r²SCAN+U run on Mg5Ni2O8 (Immm) finished: formation energy from the elements = -2.4 eV/atom
vdW-DF3-opt2 run on BiGaSe3 (Ama2) finished: formation energy from the elements = -0.4 eV/atom
r2SCAN run on Ac5RuS4 (C2/m) finished: formation energy from the elements = -1.8 eV/atom
r²SCAN+rVV10 run on La5Te3 (P6_3/mcm) finished: formation energy from the elements = -1.3 eV/atom